Computed values

HfTa2WC4 [Cm]; GGA-PBEsol; density of states within about 0.4 eV of the Fermi level 0.316 states/eV per atom; shear modulus (Hill average) 221.6 GPa; Young's modulus (Hill average) 543.5 GPa; highest zone-centre vibration of the computed cell 695.7 cm⁻¹; Poisson's ratio (Hill average) 0.226; longitudinal speed of sound in a polycrystal 6.558 km/s
Ag6Al5 [Cm], Ge substituting for Al (next to 4 Ag and 8 Al), 1 in 15; r²SCAN; density of states within about 0.4 eV of the Fermi level 0.298 states/eV per atom
cubic Fe₁₁Si₅ [Pm3̄m, no. 221], Sb substituting for Si (Sb_Si) (site 2 of 3), 1 in 10; HSE06; density of states within about 0.4 eV of the Fermi level 0.410 states/eV per atom; net spin moment of the cell 50.51 μB; largest spin moment on one atom 2.974 μB
MnCu2Ga [P4/mmm], In substituting for Ga, 1 in 8; GGA-PBEsol; density of states within about 0.4 eV of the Fermi level 0.443 states/eV per atom; net spin moment of the cell 0.013 μB; largest spin moment on one atom 2.908 μB
CaPdIn5 [P4/mmm], neutral Pd vacancy, 28-atom cell; r2SCAN+rVV10; density of states within about 0.4 eV of the Fermi level 0.347 states/eV per atom
TiRh4Zn2Ga [P4/mmm], neutral Zn-on-Ga antisite, 32-atom cell; HSE06; density of states within about 0.4 eV of the Fermi level 0.209 states/eV per atom
cubic Ti₃Cu₂O [P4₁32, no. 213]; SCAN; density of states within about 0.4 eV of the Fermi level 0.901 states/eV per atom
monoclinic SrNi₄Cu₈ [C2/m, no. 12]; GGA-PBEsol; density of states within about 0.4 eV of the Fermi level 0.632 states/eV per atom
tetragonal Mg₄Ga₂N [I4₁/amd, no. 141], neutral N interstitial (Nᵢ), 28-atom cell; HSE06; density of states within about 0.4 eV of the Fermi level 0.166 states/eV per atom
hexagonal Ti₅Si₃ [P6₃/mcm, no. 193], C substituting for Si (C_Si), 16.7% C; optPBE-vdW; density of states within about 0.4 eV of the Fermi level 0.747 states/eV per atom
Sc4Te3S9 [Cm]; rev-vdW-DF2; density of states within about 0.4 eV of the Fermi level 0.206 states/eV per atom; energy of mixing from ScTe3 and ScS3 in the Cmcm structure -49.95 meV/atom
Sc8C5 [C2/m], neutral C vacancy (site 2 of 3), 26-atom cell; r²SCAN; density of states within about 0.4 eV of the Fermi level 0.670 states/eV per atom
MnRu2As [Fm-3m], Fe substituting for Ru, 1 in 16; r²SCAN; density of states within about 0.4 eV of the Fermi level 0.514 states/eV per atom; spin polarisation near the Fermi level 84.73 %; net spin moment of the cell 32.1 μB; largest spin moment on one atom 3.586 μB
cubic Nb₆NiAu [Pm3̄, no. 200], neutral Nb-site vacancy (V_Nb), 32-atom cell; r²SCAN; density of states within about 0.4 eV of the Fermi level 1.028 states/eV per atom
tetragonal ScPt₉Sn₂ [P4/mmm, no. 123], Ge substituting for Sn (Ge_Sn), 1 in 4; HSE06; density of states within about 0.4 eV of the Fermi level 0.362 states/eV per atom
trigonal PdNiCuIn₂ [P3m1, no. 156], Ag substituting for Pd (Ag_Pd) (next to 4 Cu, 4 In and 3 Ni), 16.7% Ag; GGA-PBEsol; density of states within about 0.4 eV of the Fermi level 0.479 states/eV per atom